First-principles data

Formula, Space group, System, Functional, Remark, Result
TiSSe, "P6₃mc, #186", "nanosheet, 1-layer-thick film", LDA, -, DOS within ~0.2 eV of E_F 0.279 states/eV per atom
Ge₂SiC(010), "Cm, #8", film thickness 4.7 Å, r2SCAN, doubtful, DOS within ~0.2 eV of E_F 0.237 states/eV per atom
ZrHf₃Se₇Te, "Cm, #8", "nanosheet, 2L", LDA, doubtful, DOS within ~0.2 eV of E_F 0.116 states/eV per atom
Fe₃Mn(11-20), "P-6m2, #187", film thickness 6.1 Å, PBEsol, doubtful, DOS within ~0.2 eV of E_F 2.061 states/eV per atom
PtZrSi₂(010), "Pmc2₁, #26", film thickness 13.9 Å, PBE, -, DOS within ~0.2 eV of E_F 0.656 states/eV per atom
Al₃Cu₂(0001), "P-3m1, #164", film thickness 10.0 Å, LDA, doubtful, DOS within ~0.2 eV of E_F 0.375 states/eV per atom
Ac(110), "Fm-3m, #225", film thickness 5.9 Å, PBEsol, doubtful, DOS within ~0.2 eV of E_F 1.949 states/eV per atom
InMg₅(10-10), "P-62m, #189", film thickness 4.8 Å, PBEsol, doubtful, DOS within ~0.2 eV of E_F 0.662 states/eV per atom
NiSrO₂(001), "Cmcm, #63", film thickness 3.7 Å, PBEsol, -, DOS within ~0.2 eV of E_F 0.748 states/eV per atom; spin polarization near E_F -95.17 %; highest spin moment of any atom 0.660 μ_B
PtNiGe2, Pmn21, "(100) surface, 7.2 Å film", PBEsol, -, DOS within ~0.2 eV of E_F 0.476 states/eV per atom
W3Mo2, C2/m, "(100) surface, 10.6 Å film", PBEsol, -, DOS within ~0.2 eV of E_F 0.712 states/eV per atom
Bi₃AuGa₂(11-20), "P6/mmm, #191", film thickness 10.9 Å, PBE, doubtful, DOS within ~0.2 eV of E_F 0.392 states/eV per atom